Computed values

crystal; space group; case; theory; calculated smallest direct gap [eV]
tetragonal BaYSe2F; P4/mmm; -3% biaxial strain in the (001) plane, other dimensions held; GW (G0W0@r²SCAN); 3.252